First-principles data

MgYAg (P31m), neutral Y vacancy, 27-atom cell by DFT (PBEsol) → density of states within about 0.4 eV of the Fermi level 0.830 states/eV per atom
IrPtNiAl3 intermetallic (P4mm), neutral vacancy on the Al sublattice (V_Al) (next to 6 Al, 4 Ir and 4 Ni), supercell of 24 atoms by DFT (PBE) → density of states within about 0.4 eV of the Fermi level 0.391 states/eV per atom